Calculated properties

polar orthorhombic (Pca21) ZrO2 with Sn on 6.25% of the cation sites, (111) film at 0% biaxial strain, one quasi-random Zr30Sn2O64 cell, uniform polarization reversal through the tetragonal structure
functional: HSE06 on r2SCAN+rVV10 geometries
remark: not checked against measurements
switching barrier: 37.6 meV per formula unit

Mo(110)-(2×1) with 0.5 ML of O in threefold hollow sites, C atom (bonded to 2 H, O and C; C-O 1.47 Å, C-C 1.51 Å; one of 2 alike) of intact adsorbed Si(OEt)4, surface coverage 0.89 nm⁻²
functional: RPBE ΔSCF on r2SCAN+rVV10 geometries
remark: not checked against measurements; at best metastable, as a reacted form is lower
core-level C 1s binding-energy shift (relative to C bonded to 2 H, O and C in gaseous Si(OEt)4, after adding the adsorbate-free surface's work function): -0.60 eV